| crystal | system | method | remark | reaction energy for chemisorption from the gas, with reaction at the surface (negative = exothermic) [eV] |
|---|---|---|---|---|
| MoF6 on the (001) face of fluorinated monoclinic HfO2 with 7.6 bridging F/nm² | coverage 0.95 per nm², reacted: split into MoF5 (on Hf and O) and F (on Hf), 1 Mo-F bond opened | HSE06-D3//r2SCAN+rVV10 | not checked against measurements; one of several forms of this termination; the surface is metastable, as it has a lower form; other products may be lower | -1.77 |
| XeF2 adsorbed on Si(100)-(2×1) with one OH and one H per dimer, all OH on the same side of the row | coverage 0.85 per nm², reacted: split into Xe (unbound) and 2 × F (on Si), 2 Xe-F bonds opened | HSE06-D3//r2SCAN+rVV10 | not checked against measurements; other products may be lower | -7.19 |
| HfI4/a-SiO2 (dried surface, strained exposed Si, 1.4 free OH nm⁻²) | coverage 0.69 per nm², reacted: its Hf on 1 O, 1 of its I on 1 Si, inserted into a surface bond, and in the surface 1 Si-O bond opened | ωB97M-V//r2SCAN+rVV10 | the same calculation in r2SCAN+rVV10 missed its lab check; one small patch, and a learned potential made the glass; the surface is metastable, as it has a lower form; other products may be lower | -1.53 |
| WCl6 adsorbed on bare α-Al2O3(0001) | coverage 0.73 per nm², reacted: split into WOCl5 (with O from the surface, on Al) and Cl (on Al), 1 W-Cl bond opened | r2SCAN+rVV10 | not checked against measurements; other products may be lower | -3.22 |
| SiH(NMe2)3 adsorbed on bare amorphous InGaZnO4 | coverage 0.86 per nm², reacted: split into SiC6H18N3 (on O and Zn) and H (on Ga), 1 Si-H bond opened | rev-vdW-DF2//r2SCAN+rVV10 | not checked against measurements; one small patch, and a learned potential made the glass; other products may be lower | -2.70 |
| SiCl4 adsorbed on bare AlN(10-10) | coverage 1.08 per nm², reacted: split into SiCl3 (on Al and N) and Cl (on Al), 1 Si-Cl bond opened | r2SCAN+rVV10 | not checked against measurements; other products may be lower | -3.58 |
| WCl5/(2×1)-O/Mo(110) with half a monolayer of threefold-site O | coverage 0.89 per nm², reacted: split into WCl4 (on Mo and O) and Cl (on Mo), 1 W-Cl bond opened | r2SCAN+rVV10 | not checked against measurements; other products may be lower | -3.68 |
| HCl adsorbate on the clean (0001) surface of titanium | coverage 0.84 per nm², reacted: split into Cl (on Ti) and H (on Ti), 1 Cl-H bond opened | vdW-DF2 | the same calculation in r2SCAN+rVV10 missed its lab check | -3.82 |
| atomic O adsorbed on hydroxylated MgO(111), with 13.1 bridging OH per nm² | coverage 1.09 per nm², reacted: O2H (with OH from the surface, on Mg) | rev-vdW-DF2//r2SCAN+rVV10 | not checked against measurements; other products may be lower | -2.34 |
| SiH3Cl adsorbate on the clean (111) surface of rhodium | coverage 1.01 per nm², reacted: split into SiCl (on Rh) and 3 × H (on Rh), 3 Si-H bonds opened | RPBE | the same calculation in r2SCAN+rVV10 missed its lab check | -2.91 |
| H2O adsorbed on bare 4H-SiC(11-20) | coverage 0.93 per nm², reacted: split into OH (on Si) and H (on C), 1 O-H bond opened | ωB97M-V//r2SCAN+rVV10 | the same calculation in r2SCAN+rVV10 missed its lab check; other products may be lower | -3.44 |
| AlMe2Cl adsorbed on fluorinated wurtzite ZnO(10-10), with 11.9 F per nm² | coverage 0.75 per nm², reacted: split into AlC2H6 (on F, O and Zn) and Cl (on Zn), 1 Al-Cl bond opened | ωB97M-V//r2SCAN+rVV10 | not checked against measurements; counts from the monomer, though the vapour can be largely dimers; the surface is metastable, as it has a lower form; other products may be lower | -2.21 |